Calculations on CaAgGa3 (I4mm) with PET-OMat-S (machine-learned potential) yield an elastic tensor component C44 of 23.70 GPa, a Poisson's ratio νH in the Hill approximation of 0.344, a vL (polycrystal) of 3.676 km s⁻¹, a transverse sound velocity vt of the polycrystalline aggregate of 1.790 km s⁻¹ and an elastic Debye temperature θD of 218.0 K.
Calculations on Sc5HfLi4 (P4/mmm) with PET-OMat-S (machine-learned potential) yield an elastic tensor component C44 of 30.36 GPa, a Poisson's ratio νH in the Hill approximation of 0.275, a vL (polycrystal) of 4.344 km s⁻¹, a transverse sound velocity vt of the polycrystalline aggregate of 2.418 km s⁻¹ and an elastic Debye temperature θD of 287.8 K.
Calculations on NbTaGe (niobium tantalum germanide) (P4/nmm) with PET-OMat-S (machine-learned potential) yield an elastic tensor component C44 of 31.75 GPa and a Poisson's ratio νH in the Hill approximation of 0.378.
With PET-OMAD-S (machine-learned potential), we obtain for Sc4InSnC2 (scandium indium tin carbide) (P-6m2) an elastic tensor component C44 of 42.60 GPa, a Poisson's ratio νH in the Hill approximation of 0.242, a vL (polycrystal) of 5.461 km s⁻¹, a transverse sound velocity vt of the polycrystalline aggregate of 3.186 km s⁻¹ and an elastic Debye temperature θD of 402.1 K.
With SevenNet-0 (machine-learned potential), we obtain for CuSbAs2 (I-42d) an elastic tensor component C44 of 1.77 GPa, a Poisson's ratio νH in the Hill approximation of 0.479, a vL (polycrystal) of 3.136 km s⁻¹, a transverse sound velocity vt of the polycrystalline aggregate of 0.625 km s⁻¹ and an elastic Debye temperature θD of 72.68 K.
Calculations on the Sc-Ag-Zn-Al compound ScAgZnAl (F-43m) with DFT (r2SCAN) yield an elastic tensor component C44 of 61.46 GPa, a Poisson's ratio νH in the Hill approximation of 0.329, a vL (polycrystal) of 5.001 km s⁻¹, a transverse sound velocity vt of the polycrystalline aggregate of 2.526 km s⁻¹ and an elastic Debye temperature θD of 328.6 K.
With SevenNet-l3i5 (machine-learned potential), we obtain for the Ag-La-Zr compound Ag3LaZr2 (P4/mmm) an elastic tensor component C44 of 30.42 GPa and a Poisson's ratio νH in the Hill approximation of 0.418.
Calculations on the Ta-W-Mn compound Ta5WMn4 (P4/mmm) with SevenNet-l3i5 (machine-learned potential) yield an elastic tensor component C44 of 32.77 GPa, a Poisson's ratio νH in the Hill approximation of 0.433, a vL (polycrystal) of 4.623 km s⁻¹, a transverse sound velocity vt of the polycrystalline aggregate of 1.587 km s⁻¹ and an elastic Debye temperature θD of 217.2 K.
Calculations on ordered NaIn0.5Ga0.5Te2 (I-42m) with DFT (PBEsol) yield an elastic tensor component C44 of -0.79 GPa.
With DFT (PBEsol), we obtain for Rb2MnFeC6N6 (Fm-3m) an elastic tensor component C44 of 4.19 GPa, a highest spin moment of any atom of 0.801 μB and a Poisson's ratio νH in the Hill approximation of 0.361.
With DFT-LDA, we obtain for ordered CdS0.5Se0.25Te0.25 (P3m1) an elastic tensor component C44 of 13.17 GPa, a Poisson's ratio νH in the Hill approximation of 0.372, a vL (polycrystal) of 3.740 km s⁻¹, a transverse sound velocity vt of the polycrystalline aggregate of 1.689 km s⁻¹ and an elastic Debye temperature θD of 188.2 K.
With SevenNet-0 (machine-learned potential), we obtain for ScZrTaO6 (scandium zirconium tantalum oxide) (P-31c) (in the ScTiTaO6 lattice) an elastic tensor component C44 of 91.17 GPa, a Poisson's ratio νH in the Hill approximation of 0.346, a vL (polycrystal) of 6.945 km s⁻¹, a transverse sound velocity vt of the polycrystalline aggregate of 3.373 km s⁻¹ and an elastic Debye temperature θD of 497.7 K.
Calculations on CaLiAs (calcium lithium arsenide) (P-6m2) with PET-OMAD-S (machine-learned potential) yield an elastic tensor component C44 of 19.24 GPa, a Poisson's ratio νH in the Hill approximation of 0.220, a vL (polycrystal) of 5.122 km s⁻¹, a transverse sound velocity vt of the polycrystalline aggregate of 3.070 km s⁻¹ and an elastic Debye temperature θD of 367.8 K.
Calculations on the Fe-Co-Ni compound FeCo2Ni (I-4m2) with SevenNet-0 (machine-learned potential) yield an elastic tensor component C44 of 67.65 GPa, a Poisson's ratio νH in the Hill approximation of 0.363, a vL (polycrystal) of 4.942 km s⁻¹, a transverse sound velocity vt of the polycrystalline aggregate of 2.293 km s⁻¹ and an elastic Debye temperature θD of 344.9 K.
Calculations on the Zn-Pd-In compound ZnPd2In (Fm-3m) with DFT (PBEsol) yield an elastic tensor component C44 of 62.60 GPa and a Poisson's ratio νH in the Hill approximation of 0.430.
Calculations on the Ni-Pt compound Ni7Pt2 (P-31m) with EAM (force field) yield an elastic tensor component C44 of 63.81 GPa, a Poisson's ratio νH in the Hill approximation of 0.338, a vL (polycrystal) of 4.735 km s⁻¹, a transverse sound velocity vt of the polycrystalline aggregate of 2.341 km s⁻¹ and an elastic Debye temperature θD of 346.8 K.